formula; case; functional; remark; result
K on Ru's site in amorphous Ru37Ta37N26; mean over sites; PBEsol on r2SCAN geometries; "not checked against measurements; a learned potential made the glass; some hops differ from the host atom's; only 1 site gave a value; sites were chosen for an easy hop of the host's atom"; binding energy to a neighboring Ru vacancy (positive = attractive) 0.84 eV
P_Ru substitutional defect in amorphous Ru72B28; arithmetic mean over sites; RPBE on r2SCAN geometries; "not checked against measurements; a learned potential made the glass; some hops differ from the host atom's; sites were chosen for an easy hop of the host's atom"; binding energy to a neighboring Ru vacancy (positive = attractive) 0.31 eV
Ge_Ru substitutional defect in amorphous Ru50Ti50; arithmetic mean over sites; r²SCAN; "not checked against measurements; a learned potential made the glass; sites were chosen for an easy hop of the host's atom"; "binding energy to a neighboring Ru vacancy (positive = attractive) 0.06 eV; barrier to jump into a neighbouring Ru vacancy 0.51 eV"
Au on Ru's site in amorphous Ru72B28; mean over sites; PBEsol on r2SCAN geometries; "not checked against measurements; a learned potential made the glass; some hops differ from the host atom's; sites were chosen for an easy hop of the host's atom"; binding energy to a neighboring Ru vacancy (positive = attractive) 0.47 eV
Hf_Ru substitutional defect in amorphous Ru50Ta50; arithmetic mean over sites; PBEsol on r2SCAN geometries; "not checked against measurements; a learned potential made the glass; only 1 site gave a value; sites were chosen for an easy hop of the host's atom"; binding energy to a neighboring Ru vacancy (positive = attractive) 0.19 eV
Li on Ru's site in amorphous Ru50Zr50; mean over sites; RPBE on r2SCAN geometries; "not checked against measurements; a learned potential made the glass; sites were chosen for an easy hop of the host's atom"; binding energy to a neighboring Ru vacancy (positive = attractive) -0.10 eV
La_Ru substitutional defect in amorphous Ru46W28N26; arithmetic mean over sites; PBEsol on r2SCAN geometries; "not checked against measurements; a learned potential made the glass; some hops differ from the host atom's; only 1 site gave a value; sites were chosen for an easy hop of the host's atom"; binding energy to a neighboring Ru vacancy (positive = attractive) 2.57 eV
Mg_Ru substitutional defect in amorphous Ru70Ta30; arithmetic mean over sites; r²SCAN; "not checked against measurements; a learned potential made the glass; only 1 site gave a value; sites were chosen for an easy hop of the host's atom"; "binding energy to a neighboring Ru vacancy (positive = attractive) 0.28 eV; barrier to jump into a neighbouring Ru vacancy 0.11 eV"
Be on Ru's site in amorphous Ru37Ta37N26; mean over sites; PBEsol on r2SCAN geometries; "not checked against measurements; a learned potential made the glass; only 1 site gave a value; sites were chosen for an easy hop of the host's atom"; "binding energy to a neighboring Ru vacancy (positive = attractive) 0.51 eV; difference in vacancy-mediated diffusion activation energy from Ru self-diffusion, taken as barrier difference less vacancy binding energy -1.27 eV"